First-principles data

Within r2SCAN, Y2ScMg3 [P4/mmm] is found to have an Y 4d electron count per atom (filled states) of 2.5, an Y 4d-band center vs. EF (occupied states) of -1.10 eV, a Sc 3d electron count per atom (filled states) of 2.0 and a Sc 3d-band center vs. EF (occupied states) of -0.88 eV.